Q: What does r2SCAN, at 0 K, by one route give for Bi₂SrO₆ (P3̄1m, no. 162)?
A: The spontaneous polarization is 0 μC cm⁻².

Q: What does r2SCAN, against HSE06's band edges give for a Ge-for-P substitution (Ge_P) in monoclinic zinc diphosphide?
A: The acceptor transition level relative to the valence band maximum is 0.97 eV and the deepest defect energy level (above the VBM or below the CBM, whichever is closer) is 0.47 eV.

Task: estimate the HSE06 result for CrLa₁₅Ba₈O₃₂ (R3̄m, no. 166).
Answer: atomic volume 19.9 Å^3/atom

Task: estimate the r2SCAN result for CoThY₂ (Pnma, no. 62).
Answer: modulus of rigidity 28 GPa and Young's modulus of elasticity 72 GPa

Q: What does r2SCAN give for Y12Ni6Ag (Im-3)?
A: The crystal density is 5.55 g/cm3, the energy above the convex hull of competing phases is 15 meV atom⁻¹, the E_coh is 4.49 eV per atom and the DOS at the Fermi level is 0.92 per eV per atom.

Q: What does r2SCAN give for Nd₃P₂Te (P3̄m1, no. 164) (remark: 4f moments left out)?
A: The magnetic moment per atom is 0.00 μB/atom.

Q: What does the study of a defect in HSE06 (with r2SCAN's lattice and size correction) give for a Rh-for-Sn substitution (Rh_Sn) in ordered Sn₀.₂₅Ge₀.₇₅O₂ (Immm, no. 71)?
A: The E_C − E_D (HSE06) is 2.57 eV, the HSE06 acceptor ionisation energy of the defect, measured from the top of the valence band is 2.04 eV and the deepest defect level from the nearest band edge (HSE06) is 1.26 eV.

Q: What does r2SCAN give for the (1 0 1) face of HfNi₂Si (Pnma, no. 62) (remark: on (101), S nearest to Hf and Ni, H to Si)?
A: The DFT-r2SCAN reaction barrier for H₂S dissociation from the adsorbed molecular precursor is 0.20 eV and the TS energy for H₂S bond scission calculated with the r2SCAN meta-GGA is -0.806 eV.

Task: estimate the r2SCAN result for ZnPrRbSe₃ (Cmcm, no. 63).
Answer: minimum site-exchange energy of two unlike atoms 2.00 eV

Task: estimate the r2SCAN result for Zn₃AgCa₂ (Cm, no. 8).
Answer: calculated band gap E_g 0.00 eV

Task: estimate the r2SCAN result for PaSbO₅ (C2/c, no. 15).
Answer: calculated band gap E_g 3.25 eV

Task: estimate the r2SCAN+U result for V₃SrO₈ (C2/m, no. 12).
Answer: modulus of rigidity 36 GPa and Young's modulus of elasticity 90 GPa

Task: estimate the the study of adsorption in HSE06 (starting from r2SCAN's structures) result for the (103) surface of LaRhPdGe2 (I-4m2).
Answer: adsorption energy E_ads of CO calculated with the HSE06 hybrid functional -1.234 eV

Task: estimate the r2SCAN result for NiAs-type scandium monotelluride.
Answer: enthalpy of formation -1.34 eV per atom

Q: What does a hydrogen-like model (on r2SCAN's band mass) give for an In-site vacancy (V_In) in indium monosulfide (I4/mmm, no. 139) (remark: a hydrogen-like estimate)?
A: The defect acceptor level above the VBM (DD-RSH-CAM) is 0.00 eV and the distance of the deepest charge transition level from the closer band edge, calculated with DD-RSH-CAM is 0.00 eV.

Task: estimate the HSE06 result for RbSbSe₂ (P1̄, no. 2).
Answer: calculated band gap E_g 2.19 eV